In₇Al (space group Fm3̄m), neutral In vacancy (next to 2 Al and 10 In), 32-atom simulation cell by HSE (remark: doubtful) → density of states within about 0.4 eV of the Fermi level 0.504 states/eV per atom
ZrNi4In (space group F-43m), Sn substituting for In, 12.5% Sn by r²SCAN → density of states within about 0.4 eV of the Fermi level 0.807 states/eV per atom
Hf₇TiIr₄ (space group Imma), mid pair by GGA-PBEsol → density of states within about 0.4 eV of the Fermi level 0.969 states/eV per atom
Hf2PdNi3Al2 (space group P-4m2), Fe substituting for Ni (site 2 of 3), 1 in 12 by HSE → density of states within about 0.4 eV of the Fermi level 0.424 states/eV per atom
Sc₅Ga₂Te (space group Fmmm) by TM → density of states within about 0.4 eV of the Fermi level 1.185 states/eV per atom
Y₈Ge₅Sn (space group I4̄), neutral Ge vacancy (site 1 of 2), 28-atom simulation cell by HSE → density of states within about 0.4 eV of the Fermi level 0.484 states/eV per atom
V₃W₃N₄ (space group P4mm), neutral N vacancy (site 3 of 4), 40-atom simulation cell by HISS → density of states within about 0.4 eV of the Fermi level 0.362 states/eV per atom
Ca₃Ir₂Ga (space group R3̄c), Si-for-Ga substitution, 1 of 4 replaced by GGA-PBEsol → density of states within about 0.4 eV of the Fermi level 0.504 states/eV per atom
D022 TaAl₃ (space group I4/mmm), vanadium-for-Ta substitution, 1 of 9 replaced by LDA+SOC → density of states within about 0.4 eV of the Fermi level 0.198 states/eV per atom
Ba2Pt3AgSn4 (space group P-4m2), neutral Pt vacancy (5-fold site), 30-atom cell by GGA-PBEsol → density of states within about 0.4 eV of the Fermi level 0.528 states/eV per atom
ZrPd₁₄In (space group P4/mmm), neutral antisite In on the Pd sublattice (site 3 of 5), 32-atom simulation cell by GGA-PBEsol → density of states within about 0.4 eV of the Fermi level 0.942 states/eV per atom
Mg₃La₄Zn (space group P4/mmm), neutral Mg vacancy (8-fold site), 32-atom simulation cell by r²SCAN+D3(BJ)+SOC → density of states within about 0.4 eV of the Fermi level 1.037 states/eV per atom
Ag₂SnAsSe₄ (space group P1) by HSE → density of states within about 0.4 eV of the Fermi level 0.345 states/eV per atom
LuCo₃B₂ (space group P6/mmm), neutral Co vacancy, 36-atom simulation cell by EV93 → density of states within about 0.4 eV of the Fermi level 0.562 states/eV per atom
ScAgSn (space group P6₃mc), In-for-Sn substitution, 1 of 12 replaced by WC → density of states within about 0.4 eV of the Fermi level 0.288 states/eV per atom
SrCaAuSi₃ (space group Fmmm) by BEEF-vdW → density of states within about 0.4 eV of the Fermi level 0.221 states/eV per atom
ZrTi₄Mn (space group C2/m), Ta-for-Zr substitution, dopant: Ta, 25% by MVS → density of states within about 0.4 eV of the Fermi level 0.841 states/eV per atom
Ti₃Ir₂Pd (space group P4/mmm), neutral antisite Pd on the Ir sublattice, 24-atom simulation cell by vdW-DF2 → density of states within about 0.4 eV of the Fermi level 1.120 states/eV per atom
RuCoNiAl₃ (space group P4mm), Si-for-Al substitution (next to 6 Al, 4 Co and 4 Ni), 1 of 12 replaced by HSE → density of states within about 0.4 eV of the Fermi level 0.256 states/eV per atom, spin polarisation near the Fermi level 2.85 %, net spin moment of the cell 3.139 μB, largest spin moment on one atom 1.165 μB
AlGaB₄ (space group Immm) by OFR2 → density of states within about 0.4 eV of the Fermi level 0.133 states/eV per atom
HfMoAs (space group P31m) by r²SCAN+D3(BJ) → density of states within about 0.4 eV of the Fermi level 0.394 states/eV per atom
TlMnVCl₆ (space group P312), neutral Cl vacancy, 27-atom simulation cell by GGA-PBEsol → density of states within about 0.4 eV of the Fermi level 0.444 states/eV per atom, spin polarisation near the Fermi level 99.99 %, net spin moment of the cell 22 μB, largest spin moment on one atom 4.385 μB
ScAl₂ (space group P6₃/mmc), Ta-for-Sc substitution, 1 of 12 replaced by GGA-PBEsol → density of states within about 0.4 eV of the Fermi level 0.556 states/eV per atom
BaLaMn₂S₅ (space group P4/mmm), I-for-S substitution (site 2 of 2), 1 of 20 replaced by r²SCAN+rVV10 (remark: not the ground state; doubtful) → density of states within about 0.4 eV of the Fermi level 0.124 states/eV per atom